An O atom (bonded to 1 Ga and 2 Zn; 3.27 Å from the defect) at interstitial H (charge -1; as a hydroxyl; nearest metals Ga at 2.5 Å, Zn at 2.6 Å, Zn at 2.8 Å, Zn at 2.8 Å and Ga at 3.1 Å) in amorphous Ga-Zn oxide (Ga:Zn = 1:1) was studied in r²SCAN (remark: such values missed their lab check; a learned potential made the glass; metals trap two of the electrons; includes a lasting rearrangement of the glass), where its electric quadrupole coupling constant C_Q of the O-17 nucleus equals 4.37 MHz and its electric field gradient asymmetry parameter equals 0.58.
Within HSE06 on r2SCAN geometries, an O atom (neighbours Ga at 1.86 Å (which has 5 O), In at 2.19 Å (6 O), In at 2.23 Å (4 O), In at 2.24 Å (6 O); 3.26 Å from the defect) at an O vacancy holding one H (charge -1; as H on metal; the missing O was bonded to 4 In; nearest metals In at 2.0 Å, In at 2.3 Å, In at 2.3 Å, In at 2.3 Å and In at 3.6 Å) in non-crystalline In-Ga oxide of metal composition In:Ga = 3:1 (remark: such values missed their lab check; a learned potential made the glass; it may ionize in a larger cell; metals trap two of the electrons, and in HSE06 such forms are almost never as stable as charge +1; the sign means little, as η is near 1) is found to have an electric quadrupole coupling constant C_Q of the O-17 nucleus of 2.78 MHz and an electric field gradient asymmetry parameter of 0.96.